r²SCAN gives Sc2Al2C3 (space group R-3m, No. 166) an incompressibility of 164 GPa. r2SCAN+rVV10 gives Ge5O(AsO4)6 (space group R-3c) an incompressibility of 66 GPa. r²SCAN predicts that Li2HgZn2SnS6 (space group P-4, No. 81) has an incompressibility of 49 GPa. r²SCAN gives Y2AlCr2F15 (space group R-3) an incompressibility of 19 GPa. r²SCAN predicts that NaMgZnBeScSe5 (space group P1, No. 1) has an incompressibility of 56 GPa. r²SCAN gives CaReO4 (space group Cmcm) an incompressibility of 148 GPa. r2SCAN+rVV10 predicts that CsTi12B6O6N6 (space group P-62m) has an incompressibility of 124 GPa. r2SCAN+rVV10 gives CsZr12Ge12Sb8Te4 (space group Cmmm) an incompressibility of 63 GPa.